Computed values

Task: estimate the HSEsol result for the (1 0 0) facet of alpha-USi₂ (5.8 Å thick film).
Answer: mean density of states in a window of roughly ±0.2 eV centred on E_F 0.565 states/eV per atom